r²SCAN gives Si on Hf's site next to interstitial Cu in monoclinic HfO2 in P21/c (in its lowest form at each charge) (remark: the supercell may bias an open shell's anisotropy; not checked against measurements) a lowest principal elastic dipole moment at charge +2 and EF = Ev (positive sign: defect expands the lattice) of -13.1 eV, a P2 (principal elastic dipole components ordered P1 ≤ P2 ≤ P3, positive = expansive), q = +2, EF = E_VBM of 2.6 eV and a most positive principal value of the elastic dipole tensor for charge state +2, Fermi level pinned at the VBM (positive for an expansive defect) of 9.2 eV.

HSEsol predicts that a S-for-O substitution (S_O) in monoclinic zirconium oxide (ground-state structure at each charge state q) (remark: not checked against measurements) has a lowest principal elastic dipole moment at charge +2 and EF = Ev (positive sign: defect expands the lattice) of 2.6 eV, a P2 (principal elastic dipole components ordered P1 ≤ P2 ≤ P3, positive = expansive), q = +2, EF = E_VBM of 9.3 eV and a most positive principal value of the elastic dipole tensor for charge state +2, Fermi level pinned at the VBM (positive for an expansive defect) of 17.2 eV.

r²SCAN predicts that interstitial H next to interstitial N in 4H-SiC in P63mc (in its lowest form at each charge) (remark: not checked against measurements) has a lowest eigenvalue of the elastic dipole tensor in charge state 0 (positive for lattice expansion) of 9.4 eV, an intermediate principal elastic dipole component, charge 0 (sign convention: positive = expansive) of 10.3 eV and a maximum eigenvalue of the elastic dipole tensor Pij for q = 0 (positive = expansive) of 35.0 eV.

GGA-PBEsol gives a Ga-for-Al substitution (Ga_Al) in L12 scandium trialuminide (remark: not checked against measurements) a lowest eigenvalue of the elastic dipole tensor (positive for lattice expansion) of -0.6 eV, a middle principal value of the elastic dipole tensor Pij (positive = expands the crystal) of -0.6 eV and a maximum eigenvalue of the elastic dipole tensor Pij (positive = expansive) of -0.4 eV.